At the DFT (PBEsol) level, the (0 1 0) face of orthorhombic Y4InN5 (Immm, no. 71) (thickness t = 9.7 Å) shows a surface energy of 1.1 J/m2.